First-principles data

Boltzmann equation in r2SCAN predicts that Bi$_{2}$BaO$_{6}$ [P$\bar{3}$1m, no. 162] has a fractional contribution of intermode tunnelling to κ$_{ph}$ at T = 300 K from the phonon Boltzmann equation in r2SCAN of 3.35 %, a κ$_{L}$ anisotropy (max/min) at 300 K from the r²SCAN phonon BTE of 1.89, a lattice thermal conductivity along the least conductive direction at 300 K (r2SCAN) of 2.61 W/m·K, an average frequency-normalised phonon linewidth at 300 K (Boltzmann transport, r2SCAN) of 1.47 % and an average lattice thermal conductivity at 300 K from the Boltzmann transport equation with r2SCAN of 4.17 W/m·K.
DFT-r2SCAN gives Ru$_{2}$Lu$_{3}$Ge$_{3}$ [Cmcm, no. 63] a modulus of elasticity in shear of 67 GPa and a Young's modulus of 169 GPa.
DFT-r2SCAN gives Al$_{2}$Mg$_{3}$N$_{4}$ [C2/c, no. 15] a computed band gap of 3.47 eV.
DFT-r2SCAN predicts that Ga$_{2}$MgGeN$_{4}$ [I$\bar{4}$2m, no. 121] has a κ$_{L}$ along a at 300 K (BTE, r2SCAN) of 89.09 W/m·K, a lattice contribution to the thermal conductivity along b at 300 K (Boltzmann transport, r2SCAN meta-GGA) of 89.09 W/m·K, a κ$_{ph}$ ∥ c (300 K, BTE, r2SCAN) of 89.47 W/m·K, a κ-weighted median phonon MFP (r2SCAN, BTE, 300 K) of 316.0 nm, a lattice contribution to the thermal conductivity at 300 K (directional average, single isotope per element, r2SCAN + BTE) of 97.07 W/m·K and a four-phonon scattering fraction for heat-carrying modes at 300 K from the Boltzmann transport equation with r2SCAN of 2.3 %.
DFT-r2SCAN gives MoMgN$_{2}$ [P6$_{3}$/mmc, no. 194] an energy separation between the highest and second-highest valence bands at the VBM k-point of 1.26 eV, a minimum energy spacing between the highest and second-highest valence bands near the band edge of 0.70 eV and a magnitude of the exchange splitting of the valence band edge of 0.00 eV.
r2SCAN+rVV10 predicts that HfTlTe$_{2}$ [R$\bar{3}$m, no. 166] has an ω$_{p}$ (E ∥ a) of 4.04 eV, a Drude plasma frequency for E ∥ b of 4.04 eV, a plasma energy along the c direction of 1.55 eV and an intraband plasma frequency maximised over crystal directions of 4.04 eV.
r2SCAN+rVV10 gives InSn2S4 [Cmmm] a heat of formation of -0.56 eV/atom.
r2SCAN with spin-orbit coupling predicts that RhHfLa [P4/nmm, no. 129] has an E$_{inv}$ (r2SCAN, negative for inverted bands) of -1.48 eV.
r2SCAN, from the optical spectrum gives RuZr$_{6}$O [P$\bar{1}$, no. 2] an ω$_{p}$,intra of 2.46 eV.
DFT-r2SCAN gives Ni$_{4}$La$_{3}$As$_{4}$ [Immm, no. 71] a computed band gap of 0.00 eV.
DFT-r2SCAN predicts that OsCa$_{2}$NaO$_{6}$ [P2$_{1}$, no. 4] has a cell volume per atom of 12.7 Å³/atom.
r2SCAN+U predicts that KCrO2 [P63/mmc] has a heat of formation of -2.14 eV/atom.
Meep, on r2SCAN gives Cr$_{23}$C$_{6}$ [Fm$\bar{3}$m, no. 225] a wire-grid polarizer extinction ratio at 193 nm of 19.5 dB and a 193 nm transmittance as a wire-grid polarizer of 32 %.
r2SCAN+rVV10 gives Sc6MoO12 [R-3] a maximum acousto-optic figure of merit M$_{2}$ for longitudinal waves of 0.52 10⁻¹⁵ s³/kg, a maximum n⁷p²/(ρv) for Brillouin scattering of 75.0 10⁻⁹ m² s/kg, a mean refractive index change per unit pressure of 0.83 10⁻³ per GPa and a max. stress optical coefficient (SOC) of 5.64 per TPa.
strained cells' stresses (r2SCAN+rVV10) predicts that SiTe2 [C2/c] (temperature: 600, bands: hse06, carriers: holes, doping: 19) has a longitudinal elastic constant supplied to AMSET of 39 GPa.
perturbation theory (r2SCAN) predicts that ordered Cd$_{0.2}$Zn$_{0.8}$Se [I$\bar{4}$m2, no. 119] has an AMSET input high-frequency relative permittivity of 6.5.
Boltzmann equation in r2SCAN predicts that TiO$_{2}$-II [Pbcn, no. 60] has a fractional contribution of intermode tunnelling to κ$_{ph}$ at T = 300 K from the phonon Boltzmann equation in r2SCAN of 9.90 %, a κ$_{L}$ anisotropy (max/min) at 300 K from the r²SCAN phonon BTE of 1.62, a κ$_{lat}$ along the lowest-conductivity axis (T = 300 K, BTE, r²SCAN) of 5.61 W/m·K, an average frequency-normalised phonon linewidth at 300 K (Boltzmann transport, r2SCAN) of 2.78 %, an average lattice thermal conductivity at 300 K from the Boltzmann transport equation with r2SCAN of 7.58 W/m·K and a r2SCAN orientationally averaged lattice thermal conductivity κ$_{lat}$ for 20 nm grains at 300 K of 4.16 W/m·K. Measurements on TiO2 (phase not stated) find a thermal conductivity of 8.8 W/(m K).
DFT-r2SCAN gives the (11$\bar{2}$0) face of hexagonal GaYO$_{3}$ [P6$_{3}$cm, no. 185] an IP of 6.08 eV.
DFT-HSE06 gives InAuSe$_{2}$ [I$\bar{4}$2m, no. 121] a computed smallest direct gap of 2.71 eV.
DFT-r2SCAN gives NiCo$_{3}$ [P6$_{3}$/mmc, no. 194] a cell volume per atom of 10.6 Å³/atom.
DFT-r2SCAN predicts that the (010) face of Zn$_{2}$GeSiN$_{4}$ [Pmn2$_{1}$, no. 31] has a γ$_{surf}$ of 1.33 J m-2.
strained cells' stresses (r2SCAN) predicts that TaRuSb [F-43m] has a longitudinal elastic constant supplied to AMSET of 296 GPa.
DFT-r2SCAN gives the (211) face of TaTi$_{2}$Ge$_{2}$ [P4/mbm, no. 127] a workfunction of 4.23 eV.
DFT-PBEsol gives ZnNi$_{6}$MgN$_{2}$ [Fm$\bar{3}$m, no. 225] an ω$_{log}$ of 9.5 meV, a clean-limit London penetration depth of 92 nm, a clean-limit coherence length of 11 nm, a superconducting gap variation over the Fermi surface of 94 % and a λ$_{ep}$⟨(ħω)²⟩ of 432 meV².